FeSi-type chromium monosilicide | DFT (PBE) | lattice parameter a: 4.593 Å | D_calc: 5.490 g/cc | mean NN distance: 2.310 Å | minimum nearest-neighbour distance: 2.310 Å; vs experimental value: a = 4.629 Å (B20 (FeSi type), X-ray diffraction), density = 5.38 g/cm³ (B20)
hafnium titanate (HfTiO4) [I41/a] | revPBE (remark: doubtful: it includes the strain energy of another functional's geometry) | energy relative to the composition-weighted average of HfO2 and TiO2 in their P42/nmc forms: -56.40 meV atom⁻¹
hexagonal germanium(IV) oxide, (0001) surface plane, 9.5 Å thick film | HSE06@PBE | electron affinity (EA): 4.2 eV
NbW3S5Se3 [Cm], two-dimensional (2D) nanosheet, 1 layer thick | PBE+D3(BJ) (remark: doubtful) | work function φ: 5.4 eV
rhombohedral elemental antimony [R-3m], (10-11) surface plane, 7.2 Å thick film | DFT-LDA | work function φ: 4.6 eV; vs experimental value: Sb (R-3m): work function = 4.55 eV (polycrystal, preferred literature value)
Ge3Si2C [P3m1] | DFT (PBEsol) | N(E) within ~0.4 eV of EF: 0.112 states/eV per atom
CaCdSi2O6 [C2/c], neutral point defect V(O) (site 1 of 3), relative to the pure elements, supercell of 40 atoms | DFT (r2SCAN) | defect formation enthalpy ΔHf: 6.4 eV
Ti2NbN3 [I4/mmm] | r²SCAN+rVV10 (remark: doubtful: it includes the strain energy of another functional's geometry) | heat of formation: -1.7 eV/atom